Simulation summary

| crystal | system | theory | remark | result |
|---|---|---|---|---|
| the reaction SiH2N(C(CH3)(NCH(CH3)2))(CH(CH3)2)* → iPr-amd* + SiH2* on Si-terminated CoSi2(111) | iPr-amd: N,N'-diisopropylacetamidinate | optB88-vdW//rev-vdW-DF2 | the same calculation in rev-vdW-DF2 missed its lab check | intrinsic activation energy of the surface step, from the adsorbed reactant 0.83 eV |
| cyclo[CH(O)CHCHCHCHCH]* + * → cyclo[CCHCH(O)CHCHCH]* + H* over Ru(0001) | - | r2SCAN+rVV10//rev-vdW-DF2 | the same calculation in rev-vdW-DF2 missed its lab check | intrinsic activation energy of the surface step, from the adsorbed reactant 0.87 eV |
| direct dissociation of CH* to adsorbed C and adsorbed H over Mo(321) | - | r2SCAN+rVV10//rev-vdW-DF2 | the same calculation in rev-vdW-DF2 missed its lab check | intrinsic activation energy of the surface step, from the adsorbed reactant 0.78 eV |
| CHCHCHCHCH* → CHCHCHCHC* + H* on Co(0001) | - | r2SCAN+rVV10//rev-vdW-DF2 | the same calculation in rev-vdW-DF2 missed its lab check | intrinsic activation energy of the surface step, from the adsorbed reactant 0.69 eV |
| SiF₂I₂(ads) → SiF₂I(ads) + I(ads) on Si-terminated Mo₃Si(110) | - | RPBE//rev-vdW-DF2 | the barrier may be too low, as DFT didn't follow the whole path | intrinsic activation energy of the surface step, from the adsorbed reactant 0.02 eV; TS energy vs. gas-phase reactant -0.49 eV |
| W(CO)* → W* + CO* on the W(110) surface | - | rev-vdW-DF2 | this method missed its lab check | intrinsic activation energy of the surface step, from the adsorbed reactant 0.12 eV |
| C₂H₅* → C₂H₄* + H* on Ir(111) | - | RPBE//rev-vdW-DF2 | - | intrinsic activation energy of the surface step, from the adsorbed reactant 0.57 eV |
| reaction NbHCp2* → NbH(Cp)* + (Cp)* on Si-terminated NbSi2(10-12) | - | r2SCAN+rVV10//rev-vdW-DF2 | the same calculation in rev-vdW-DF2 missed its lab check; the barrier may be far too high, as the path may not begin at the reactant's lowest pose; the saddle is mainly another motion than the bond's breaking | intrinsic activation energy of the surface step, from the adsorbed reactant 1.20 eV |
| surface reaction SiH₃N(C(CH₃)(NCH(CH₃)₂))(CH(CH₃)₂)(ads) → iPr-amd(ads) + SiH₃(ads) on NiSi₂(111) with Si termination | iPr-amd: N,N'-diisopropylacetamidinate | optB88-vdW//rev-vdW-DF2 | the same calculation in rev-vdW-DF2 missed its lab check | intrinsic activation energy of the surface step, from the adsorbed reactant 0.41 eV; TS energy vs. gas-phase reactant -0.44 eV |
| Ti(CH₃)Cl(ads) → Ti(CH₃)(ads) + Cl(ads) on TiN(100) with mixed N/Ti termination | - | r2SCAN+rVV10//rev-vdW-DF2 | the same calculation in rev-vdW-DF2 missed its lab check | intrinsic activation energy of the surface step, from the adsorbed reactant 1.63 eV |
| cyclo[CH₂CH₂CH₂CH₂CHCH]* ⟶ cyclo[CH₂CH₂CH₂CHCHCH]* + H* on Al₃Ti(110) with Al termination | - | RPBE//rev-vdW-DF2 | the reactant is unbound in this method, so this means little | intrinsic activation energy of the surface step, from the adsorbed reactant 1.39 eV |
| reaction HBr* → Br* + H* on Si-terminated C54-TiSi2(111) precovered with 18.4 Si per nm² | 1.36 nm² of surface per periodic cell | RPBE//rev-vdW-DF2 | the surface itself rearranges; the layer rearranges into a lower form than its reference; an adsorbed state may be short-lived; the layer is metastable; a lower path, on which other bonds change too, may exist | intrinsic activation energy of the surface step, from the adsorbed reactant 0.35 eV; activation energy of the reverse reaction from the separately adsorbed products 2.17 eV |